First-principles data

Crystal & Case & Functional & Remark & Theoretical band-gap energy [eV] \\
\hline
an NbOI2-type monolayer of NbOClBr (Cl above, Br below) & relaxed from a polar start & r²SCAN+rVV10 & not checked against measurements & 1.09 \\